Simulation summary

Crystal; Symmetry; experiment; Functional; Result
F₆Fe₂Li; C2/m; -; GGA-PBE; "ρ 3.60 g/cm³; formation energy with respect to competing phases 43 meV/atom; atomization energy per atom 4.32 eV/atom"
Se₄Y₂Zn; Fd3̄m; -; r²SCAN; "ρ 4.93 g/cm³; formation energy with respect to competing phases 49 meV/atom; atomization energy per atom 4.60 eV/atom"
SmZn₂; Fd3̄m; -; r²SCAN; "ρ 8.03 g/cm³; density of states at the Fermi level 0.409 per eV per atom"
BeCoP; Pnma; -; GGA-PBE; "ρ 5.12 g/cm³; formation energy with respect to competing phases 42 meV/atom; atomization energy per atom 4.47 eV/atom; density of states at the Fermi level 0.55 per eV per atom"
B₄Ba₃O₁₇Si₄; C2/c; -; r²SCAN; "ρ 4.03 g/cm³; formation energy with respect to competing phases 28 meV/atom; atomization energy per atom 6.50 eV/atom"
Sr2GaOsO6; I4/m; -; r²SCAN; "ρ 7.37 g/cm³; formation energy with respect to competing phases -28 meV/atom; atomization energy per atom 5.46 eV/atom"
BaSc2S4; R-3m; -; GGA-PBE; "ρ 3.23 g/cm³; formation energy with respect to competing phases 13 meV/atom; atomization energy per atom 5.21 eV/atom"
CdF₇HfRb; Cmcm; -; r2SCAN+rVV10; "ρ 5.37 g/cm³; atomization energy per atom 4.98 eV/atom"
CuF₆Mn; P1̄; -; r²SCAN; "ρ 4.22 g/cm³; formation energy with respect to competing phases -63 meV/atom; atomization energy per atom 3.90 eV/atom"
NOP; Cc; -; r²SCAN; "ρ 2.69 g/cm³; atomization energy per atom 4.95 eV/atom"
La₂O₂Se; I4/mmm; -; GGA-PBE; "ρ 6.18 g/cm³; formation energy with respect to competing phases 13 meV/atom; atomization energy per atom 6.55 eV/atom"
AuTl2As; Cmcm; -; r2SCAN+rVV10; "ρ 10.95 g/cm³; formation energy with respect to competing phases 30 meV/atom; atomization energy per atom 2.93 eV/atom; density of states at the Fermi level 0.32 per eV per atom"
B₄CoFeW₄; P4/mnc; -; r²SCAN; "ρ 14.30 g/cm³; formation energy with respect to competing phases 46 meV/atom; atomization energy per atom 6.96 eV/atom; density of states at the Fermi level 0.33 per eV per atom"
Br₃MnNa; R3c; -; r2SCAN+U+rVV10; "ρ 3.94 g/cm³; formation energy with respect to competing phases 41 meV/atom"
Cu₃Li₂NaO₆; C2/m; -; r²SCAN; "ρ 4.50 g/cm³; formation energy with respect to competing phases 25 meV/atom; atomization energy per atom 3.96 eV/atom"
AlInNi₃Se₂; R3̄m; -; r²SCAN; "ρ 6.99 g/cm³; atomization energy per atom 3.88 eV/atom; density of states at the Fermi level 0.483 per eV per atom"
Na2ReCl6; R-3; -; r2SCAN+rVV10; "ρ 3.42 g/cm³; atomization energy per atom 3.49 eV/atom"
AlNSc₃; Pm3̄m; -; r²SCAN; "ρ 3.42 g/cm³; formation energy with respect to competing phases -81 meV/atom; atomization energy per atom 5.29 eV/atom; density of states at the Fermi level 0.48 per eV per atom"
Cl₇HfNbS; C2; -; r2SCAN+rVV10; "ρ 3.28 g/cm³; formation energy with respect to competing phases 47 meV/atom; atomization energy per atom 4.34 eV/atom"
AsMn₂O₅; C2/c; -; r²SCAN; "ρ 4.46 g/cm³; formation energy with respect to competing phases 49 meV/atom; atomization energy per atom 4.69 eV/atom"
NaBaIrH6; F-43m; -; r²SCAN; "ρ 5.05 g/cm³; formation energy with respect to competing phases -27 meV/atom; atomization energy per atom 3.32 eV/atom"
CaCr₂O₄; P2₁/m; CaCr2O4 (phase not stated): density 4.8 g/cm³ (pycnometry); r2SCAN+U; ρ 4.22 g/cm³
Cs₂S₃Se₂Sn₂; P4̄3m; -; r2SCAN+rVV10; "ρ 3.39 g/cm³; atomization energy per atom 3.44 eV/atom"
AgAlMg₂S₄; I4̄; -; r²SCAN; "ρ 2.95 g/cm³; formation energy with respect to competing phases 23 meV/atom; atomization energy per atom 3.98 eV/atom"